According to MACE-MPA-0 (machine-learned potential), Ag12Al5Zn [P-62m] (remark: without LO-TO splitting) has a highest phonon wavenumber at q = 0 (without LO–TO splitting) of 244 cm⁻¹.

At the r2SCAN meta-GGA level, lanthanum copper oxytelluride (LaCuOTe) [P4/nmm] (remark: without LO-TO splitting) shows a highest phonon wavenumber at q = 0 (without LO–TO splitting) of 409 cm⁻¹.

According to PET-OMat-S (machine-learned potential), Au2CuSn [Fm-3m] (remark: without LO-TO splitting) has a highest phonon wavenumber at q = 0 (without LO–TO splitting) of 113 cm⁻¹.

At the PET-MAD-S 1.6 (machine-learned potential) level, Al5N2PAs2 [Imm2] (remark: without LO-TO splitting) shows a highest phonon wavenumber at q = 0 (without LO–TO splitting) of 653 cm⁻¹.